Simulation summary

Zr substituting for Bi (site 1 of 2) in Ca2Bi2O7 (Imma) (1 in 8) was studied in r²SCAN, where its net spin magnetisation per cell equals 1 μ_B and its maximum site-projected spin moment equals 0.339 μ_B.
Within GGA-PBEsol, a (0001) film of Mn2Ga2Sn (about 15 Å thick (on the ordered crystal's own axes)) is found to have a mean density of states in a window of roughly ±0.2 eV centred on EF of 0.672 states/eV per atom, a spin polarization around the Fermi energy of -33.83 % and a maximum site-projected spin moment of 2.549 μ_B.
In on the Mo site in beta-molybdenum diboride (R-3m) (25% In doping) was studied in r²SCAN, where its mean density of states in a window of roughly ±0.4 eV centred on EF equals 0.265 states/eV per atom.
Within GGA-PBEsol, Ga on the Sn site in As4 Cd1 In2 Sn1 (I-42m) (substitution level 1/4) is found to have a calculated ε(lowest unoccupied) − ε(highest occupied) of 0.000 eV.
A neutral Ni-on-Fe antisite in Fe1 Ni1 O6 Sr2 (Fm-3m) (40-site supercell) was studied in r²SCAN (remark: doubtful), where its spin polarization around the Fermi energy equals 1.06 % and its net spin magnetisation per cell equals 12.53 μ_B.
Within optB88-vdW, As1 Te2 Tl1 (R3m) (remark: doubtful: it includes the strain energy of another functional's geometry) is found to have a formation energy per atom of -0.10 eV per atom.
Within HSE, Os on the Fe site (next to 8 Fe) in Fe2Si (diiron silicide) (P-3m1) (substitution level 1/24) is found to have a mean density of states in a window of roughly ±0.4 eV centred on EF of 0.391 states/eV per atom, a spin polarization around the Fermi energy of -34.53 %, a net spin magnetisation per cell of 55.43 μ_B and a maximum site-projected spin moment of 3.063 μ_B.
Ga on the B site in calcite-type ytterbium orthoborate (substitution level 1/8) was studied in r²SCAN, where its lattice parameter along the a axis equals 4.929 Å, its unit-cell edge length c equals 16.06 Å, its average of the 3 shortest interatomic distances from the doping site equals 1.823 Å and its volumetric strain based on volume per atom equals 0.762 %.
Within r²SCAN+D3(BJ)-ATM, a Lu2 O5 Zr1(010) slab (Cmcm) (10.9 Å slab) is found to have a VBM depth below vacuum of 6.55 eV.
Within GGA-PBEsol, a Co2 Cu1 Ni2(10-10) slab (P-3m1) (8.5 Å slab) is found to have a mean density of states in a window of roughly ±0.2 eV centred on EF of 1.097 states/eV per atom, a spin polarization around the Fermi energy of -67.63 % and a maximum site-projected spin moment of 1.925 μ_B.
In1 Sb2 Se2 Te2 (P2/m) was studied in PET-MAD-S 1.6 (machine-learned potential) (remark: doubtful: it includes the strain energy of another functional's geometry), where its formation energy per atom equals -0.26 eV per atom.
Within PET-OMat-S (machine-learned potential), C5 Si3 Ta2 (Cm) is found to have a formation energy per atom of 0.03 eV per atom.
Within r²SCAN, a B1 In1 N1 P1(010) slab (Cm) (6.0 Å slab) is found to have a VBM depth below vacuum of 4.98 eV.
a Ni3 Sn2 Zr2(11-20) slab (R3m) (6.5 Å slab) was studied in HISS (remark: doubtful: it includes the strain energy of another functional's geometry), where its surface energy equals 1.93 J m⁻².
A neutral Si vacancy defect in Mn1 Na2 Se4 Si1 (P-4) (32-site supercell) was studied in r²SCAN, where its net spin magnetisation per cell equals 0.000 μ_B and its maximum site-projected spin moment equals 3.885 μ_B.
Within r²SCAN+SOC, Ge substituting for Si in Mg2Si (Pnma) (1 in 16) is found to have a mean density of states in a window of roughly ±0.4 eV centred on EF of 0.168 states/eV per atom.
Within r²SCAN, Al3 Ir1 Ni1 Rh1 (P3m1) is found to have a lattice parameter along the a axis of 4.178 Å and a unit-cell edge length c of 5.129 Å.
A neutral Sn vacancy (site 1 of 3) in Sn3Ge3Si8 (R3m) (42-atom cell) was studied in r²SCAN, where its largest atomic shift in the host crystal equals 2.433 Å.
a Cu2 Ta1(11-20) slab (P6/mmm) (8.4 Å slab) was studied in vdW-DF3-opt1, where its work function equals 5.16 eV.
A (010)-cut slab of Ag1 In5 (about 13 Å thick, with cadmium in place of the outermost indium) was studied in r²SCAN, where its work function equals 4.10 eV.
Al1 As2 Ga6 P5 (Cm) was studied in GGA-PBEsol, where its calculated width of the largest electronic gap close to EF equals 1.341 eV and its calculated ε(lowest unoccupied) − ε(highest occupied) equals 1.341 eV.
Within HSE06+D3, a 2D form of Au1 H1 S1 (Aem2) (3 monolayers) is found to have a calculated Eg of 2.95 eV.
Within GGA-PBEsol, Lu substituting for Mg in geikielite (MgTiO3) (R-3) (1 in 8) is found to have a net spin magnetisation per cell of 1 μ_B and a maximum site-projected spin moment of 0.227 μ_B.
Within EAM (force field), the (100) surface of Ag3Al (C2/m) (8.0 Å film) is found to have a surface energy of 1.00 J m⁻².
Hg1 Mg1 Te4 Zn2 (I-4) was studied in PET-MAD-S 1.6+D3(BJ) (machine-learned potential), where its elastic constant C44 equals 24.49 GPa, its Voigt-Reuss-Hill Poisson ratio ν_VRH equals 0.326, its longitudinal wave speed cL in a polycrystal equals 3.407 km/s, its polycrystalline transverse sound velocity equals 1.732 km/s and its θD from elastic constants equals 184.4 K.
Within PBEsol+D3(BJ), O substituting for S in BaAg2SiSTe3 (P1) (1 in 4) (remark: doubtful: it includes the strain energy of another functional's geometry) is found to have a ΔE_sub of -1.72 eV.
Within GGA-PBEsol, Ni12AlAgCu2 (P-1) (remark: doubtful: it relaxed to a cell whose proportions differ from the given one's by over 8%) is found to have a magnetic moment of 0.30 μB/atom.
Li1 Rh1 Se2 (P-3m1) was studied in PET-MAD-S 1.6 (machine-learned potential) (remark: without LO-TO splitting), where its highest Γ-point phonon frequency equals 312 cm-1.
Within GGA-PBEsol, Au8 Bi1 Cu4 (C2/m) is found to have a mean density of states in a window of roughly ±0.4 eV centred on EF of 0.367 states/eV per atom.
Mg1 Se3 Te1 Zn3 (P3m1) was studied in r²SCAN0, where its calculated width of the largest electronic gap close to EF equals 2.457 eV and its calculated ε(lowest unoccupied) − ε(highest occupied) equals 2.457 eV.
Within PBEsol+SOC, Co2 La1 Pt2 Si1 (Cmmm) is found to have a magnetic moment of 0.28 μB/atom.
Fe1 La2 Mg1 S1 Se5 (P1) was studied in GGA-PBEsol, where its ρ_calc equals 5.878 g/cm³, its mean nearest-neighbour distance equals 2.477 Å, its lattice parameter along the a axis equals 6.216 Å, its lattice parameter b equals 6.507 Å, its unit-cell edge length c equals 6.707 Å and its mean interatomic distance between sulfur and its 2 nearest neighbouring atoms equals 2.372 Å.